Computed values

Calculations on H2 adsorbed on methylated amorphous SiO2 (a model of SiOCH), with 2.8 Si-CH3 and 1.4 OH per nm², carrying the product of Mo(CO)6 → Mo(CO)5* + CO (1.45 nm² cell) with rev-vdW-DF2//r²SCAN+rVV10 (remark: not checked against measurements; one patch of a glass that a learned potential made; the slab may have a lower form) yield a non-dissociative adsorption energy (negative if bound) of -0.08 eV.
With optB88-vdW//r²SCAN+rVV10, we obtain for tricarbonyl(trimethylenemethane)ruthenium adsorbed on a full inhibitor layer of ethanol (bound by EtOH → C2H5O* + ½ H2; 6.7 per nm²) on bare W(110) (1.48 nm² cell) (remark: not checked against measurements) a non-dissociative adsorption energy (negative if bound) of -0.53 eV.
With rev-vdW-DF2//r²SCAN+rVV10, we obtain for MoOF4 adsorbed on amorphous Si3N4 with 4.3 NH2 and 4.3 NH per nm² (1.16 nm² cell) (remark: not checked against measurements; an electron probably moves on adsorption; one patch of a glass that a learned potential made; the slab has a lower form) a non-dissociative adsorption energy (negative if bound) of -1.34 eV.
With rev-vdW-DF2//r²SCAN+rVV10, we obtain for bis(2,4-dimethylpentadienyl)ruthenium adsorbed on a full inhibitor layer of bis(dimethylamino)dimethylsilane (bound by SiMe2(NMe2)2 → SiC6H17N2* + ½ H2; 1.9 per nm²) on bare Ru(0001) surface (in-plane cell area 1.57 nm²) (remark: not checked against measurements) a non-dissociative adsorption energy (negative if bound) of -0.65 eV.
With rev-vdW-DF2//r²SCAN+rVV10, we obtain for acetylacetone (enol) adsorbed on TiN(111), with a full layer of O in the places of the next N, and H on one O in three (0.93 nm² cell) (remark: not checked against measurements) a non-dissociative adsorption energy (negative if bound) of -0.96 eV.
Calculations on H2 adsorbed on amorphous Al2O3 with 7.2 OH per nm², carrying the product of MoCl5 → MoCl4* + Cl* (with one of the surface's O pulled off it and onto the Mo in the product's settled form, so that the unit has no bond to the surface) (1.11 nm² cell) with r²SCAN+rVV10 (remark: not checked against measurements; one patch of a glass that a learned potential made; the precursor's own reaction is doubtful; the slab has a lower form) yield a non-dissociative adsorption energy (negative if bound) of -0.06 eV.
Calculations on H2O adsorbed on a full inhibitor layer of CF3COOH (bound by CF3COOH + OH* → C2O2F3* + H2O; 4.2 per nm²) on amorphous HfO₂ with 6.7 OH per 100 Å² of surface (in-plane cell area 1.19 nm²) with r²SCAN+rVV10 (remark: this method missed its lab check on layers' densities and losses; one patch of a glass that a learned potential made) yield a non-dissociative adsorption energy (negative if bound) of -1.26 eV.